NiAg2CuIn2 [P3m1], -3% biaxial strain in the (0001) plane by DFT-LDA -> calculated band gap 0.00 eV
Pb₂CdSTe₂ [I4/mmm] by revTPSS (remark: doubtful: it includes the strain energy of another functional's geometry) -> formation energy -0.33 eV/atom
Cu₄Cd₂SnSiS₂Se₆ [Cm], +3% [001] uniaxial strain, lateral dimensions fixed by r2SCAN0 -> calculated smallest direct gap 2.009 eV
CsAgZnSe₂ [Cmme] by MACE-MPA-0 (machine-learned potential) (remark: without LO-TO splitting) -> highest zone-center phonon 233 cm-1